Simulation summary

The (111) surface of L12 Ni3Mn in Pm-3m (8.1 Å film) was studied in PBE, where its magnetic moment equals 1.30 μB/atom.